Simulation summary

FeCo2Pd (space group P4mm) (+3.6% biaxial strain in the (110) plane) was studied in r2SCAN meta-GGA, where its density of states within about 0.2 eV of the Fermi energy equals 0.776 states/eV per atom, its mean Fermi speed equals 3.582 10⁵ m/s, its spin polarization around the Fermi energy equals -66.66 % and its largest local magnetic moment (spin contribution) equals 3.264 μ_B. Sn2GePb5 (space group Pmm2) (+3% biaxial strain in the (001) plane) was studied in r2SCAN meta-GGA, where its density of states within about 0.2 eV of the Fermi energy equals 0.196 states/eV per atom.